DFT results

pristine Si(001)(2×1), band of the Ge-P stretch of PH2 bonded to Ge (one mode per cell) at the reacting site after the step PH3(g) → PH2* + H* (at the two atoms of one dimer (bare Ge and bare Ge)), lateral cell size 2.4 nm²
functional: GGA-PBEsol
remark: not checked against measurements; the product may have lower forms
I<sub>IR</sub> per cell (E ⊥ surface): 0.8 km/mol

Ir(111) with no preadsorbed species, band of the antisymmetric Mo-F stretch of F bonded to Mo (the lower in wavenumber of 2 such; one mode per cell) at the reacting site after the step MoF6 → MoF5* + F*, lateral cell size 1.0 nm²
functional: GGA-PBEsol
remark: not checked against measurements; the product may have lower forms
I<sub>IR</sub> per cell (E ⊥ surface): 0.1 km/mol

β-Si<sub>3</sub>N<sub>4</sub>(0001) surface terminated with 6.0 NH<sub>2</sub> and 6.0 NH per nm², band of the umbrella of CH3 bonded to O (2 modes per cell) at the reacting site after the step N-H* + SiPh(OMe)3 → N-SiPh(OMe)2* + MeOH, lateral cell size 1.5 nm²
functional: r2SCAN+rVV10
remark: not checked against measurements; the product may have lower forms
I<sub>IR</sub> per cell (E ⊥ surface): 1.4 km/mol

bare Ru(0001), band of the skeletal bend at CH bonded to two C and Co (mixed with the antisymmetric Co-C stretch of CH bonded to two C and Co; 2 modes per cell) at the reacting site after the step CoCp(CO)2 → Co(C5H5)(CO)* + CO*, 1.0 nm² cell
functional: rev-vdW-DF2
remark: not checked against measurements; the product may have lower forms
I<sub>IR</sub> per cell (E ⊥ surface): 0.8 km/mol